DFT results

the Si-N cleavage reaction in the SiN_x wet etch by aqueous H3PO4 (model cluster Si(NH2)3-N(SiH3)2) (3 additional explicit water molecules, 1 M etchant, associative mechanism) was studied in r²SCAN-D4/SMD//B3LYP-D4 (remark: this method missed its lab check), where its relative free energy ΔG of the adduct INT3 at 25 °C with the separated reactants as reference equals -38.2 kJ/mol, its Gibbs energy of the fourth transition state relative to the separated reactants (Si-O forms and H transfer, 25 °C) equals -18.5 kJ/mol, its ΔG(INT4) vs. separated reactants (adduct, 25 °C) equals -105.0 kJ/mol, its free energy of TS5 (2 H transfers) relative to isolated reactants at 25 °C equals -45.3 kJ/mol, its G_rel of the 5th intermediate (adduct, T = 25 °C, referenced to separated reactants) equals -53.0 kJ/mol and its TS6 Gibbs energy vs. free reactants (Si-N bond rupture, 25 °C) equals -46.3 kJ/mol.
the aqueous cleavage of the Si-N bond of Si(NH2)3-N(SiH3)2 (a cluster model of silicon nitride) by water (helped by NH4⁺) (3 further explicit waters, etchant at 1 mol/L, associative path) was studied in LC-ωPBE-D3(BJ)/SMD//B3LYP-D4 (remark: this method missed its lab check), where its relative free energy ΔG of the adduct INT3 at 25 °C with the separated reactants as reference equals 5.6 kJ/mol, its ΔG(TS4) vs. separated reactants (2 H transfers, 25 °C) equals 11.8 kJ/mol, its ΔG(INT4) vs. separated reactants (adduct, 25 °C) equals -57.6 kJ/mol, its G_rel of the 5th intermediate (adduct, T = 25 °C, referenced to separated reactants) equals 15.2 kJ/mol, its Gibbs energy of the sixth transition state relative to the separated reactants (H transfer, 25 °C) equals 19.0 kJ/mol and its relative free energy ΔG of the adduct intermediate Int6 at 25 °C with the separated reactants taken as zero equals 11.0 kJ/mol.
the aqueous cleavage of the Si-N bond of SiF3-N(SiH3)2 (a cluster model of silicon nitride) by two HF (3 further explicit waters, etchant at 1 mol/L, its parts already together, associative path) was studied in ωB97M-V/C-PCM//B3LYP-D4 (remark: this method missed its lab check), where its relative free energy ΔG of the adduct INT3 at 25 °C with the separated reactants as reference equals -15.9 kJ/mol, its Gibbs energy of the fourth transition state relative to the separated reactants (Si-N breaks and 2 H transfers, 25 °C) equals 18.2 kJ/mol and its ΔG_PC relative to isolated reactants (T = 25 °C) equals -50.4 kJ/mol.
Within PBE0-D3(BJ)/SMD//B3LYP-D4, the Si-N cleavage reaction in the SiN_x wet etch by aqueous H2SO4 (model cluster Si(NH2)2(OH)-NHSiH3) (with 3 extra water molecules treated explicitly, 1 mol L⁻¹ preassembled etchant, via an associative pathway) (remark: this method missed its lab check) is found to have a relative free energy ΔG of the adduct INT3 at 25 °C with the separated reactants as reference of -88.0 kJ/mol, a ΔG(INT4) vs. separated reactants (adduct, 25 °C) of -76.8 kJ/mol, a Gibbs energy of the fifth transition state relative to the separated reactants (Si-O forms, 25 °C) of -47.1 kJ/mol, a G_rel of the 5th intermediate (adduct, T = 25 °C, referenced to separated reactants) of -98.7 kJ/mol, a TS6 Gibbs energy vs. free reactants (Si-N bond rupture, 25 °C) of -72.4 kJ/mol and a ΔG_PC relative to isolated reactants (T = 25 °C) of -109.4 kJ/mol.